Computed values

DFT-PBE predicts that Mg2Zn4S5Se (P3m1, No. 156) has a calculated widest DOS gap near the Fermi level E_F of 1.885 eV and a calculated HOMO-LUMO gap of 1.885 eV.
PW91 gives a neutral S monovacancy (VS) (next to 1 Cd and 3 Mg) in MgCdHgS3 (P3m1, No. 156) (cell size N_atoms = 24) a calculated widest DOS gap near the Fermi level E_F of 1.193 eV and a calculated HOMO-LUMO gap of 1.193 eV.